DFT results

crystal & case & functional & remark & result \\
\hline
formation of Nb(SiH2Cl)(CH3)3Cl from Nb(CH3)3Cl2 and SiH2 via gas-phase insertion & - & CCSD(T)//ωB97X-D3(BJ) & the same calculation in ωB97M-V missed its lab check on transition metals' reaction enthalpies; the bond is only partly broken in the product & reaction enthalpy at 298 K -169.2 kJ/mol \\
the gas-phase abstraction Cu(iPr-amd) + OH → Cu(CH3CH(CH3)NC(CH2)NCH(CH3)CH3) + H2O & iPr-amd: N,N'-diisopropylacetamidinate & ωB97M-V//ωB97X-D3(BJ) & this method missed its lab check on transition metals' reaction enthalpies & reaction enthalpy at 298 K -85.2 kJ/mol; Gibbs energy of reaction at 100 °C and 1 bar -85.3 kJ/mol; Gibbs energy of reaction at 200 °C and 1 bar -85.5 kJ/mol; Gibbs energy of reaction at 300 °C and 1 bar -85.7 kJ/mol; Gibbs energy of reaction at 400 °C and 1 bar -86.0 kJ/mol \\
gas-phase reaction BCl3 + NH3 → BCl2NH2 + HCl & - & PW6B95-D3(BJ)//ωB97X-D3(BJ) & - & reaction enthalpy at 298 K -53.1 kJ/mol \\
silyl-transfer reaction Pt(CH2CHCH2)2 + Si2H6 → Pt(CH2CHCH2)(SiH3) + SiH3CH2CHCH2 in the gas phase & - & PW6B95-D3(BJ)//ωB97X-D3(BJ) & not checked against measurements & reaction enthalpy at 298 K 56.4 kJ/mol \\
gas-phase reaction Rh(thd)(CO)2 + H2 → RhH(CO)2 + Hthd & thd: 2,2,6,6-tetramethyl-3,5-heptanedionato & PBE0-D3(BJ) & not checked against measurements & reaction enthalpy at 298 K 137.9 kJ/mol; reaction entropy at 298 K and 1 bar 93 J/(mol K) \\
gas-phase reaction CuCl → Cu + Cl & - & optB88-vdW//PBE0-D3(BJ) & - & reaction enthalpy at 298 K 356.8 kJ/mol \\
the gas-phase reaction Co(CH2CHCH2)(CO)3 → Co(CO)3 + CH2CHCH2 & - & r²SCAN+rVV10//PBE0-D3(BJ) & not checked against measurements & reaction enthalpy at 298 K 242.6 kJ/mol \\
gas-phase reaction SbMe3 + NH3 → SbMe2(NH2) + CH4 & - & ωB97M-V//PBE0-D3(BJ) & not checked against measurements & reaction enthalpy at 298 K -16.9 kJ/mol; Gibbs energy of reaction at 298 K and 1 bar -18 kJ/mol; Gibbs energy of reaction at 500 K and 1 bar -20 kJ/mol; Gibbs energy of reaction at 700 K and 1 bar -21 kJ/mol \\